First-principles data

HSE06 predicts that a neutral Lu vacancy in Lu2GeSiO7 (Cm) (33-atom cell, from the pure elements) (remark: doubtful) has a formation energy of 15.63 eV. r²SCAN predicts that a neutral magnesium-on-zinc antisite in ordered Mg0.5Zn0.5Pd (I4/mmm) (relative to the pure elements, supercell of 32 atoms) has a formation energy of -0.16 eV. PET-MAD-S 1.6 (machine-learned potential) gives a neutral W interstitial in SrW4O12 (Im-3m) (34-atom cell, from the pure elements) (remark: doubtful: the cell's symmetry or starting geometry may have kept it from a lower structure) a formation energy of 5.64 eV. LDA gives a neutral copper interstitial in ordered MgS0.5Te0.5 (R3m) (relative to the pure elements, supercell of 64 atoms) (remark: doubtful: it includes the strain energy of another functional's geometry) a formation energy of 2.20 eV.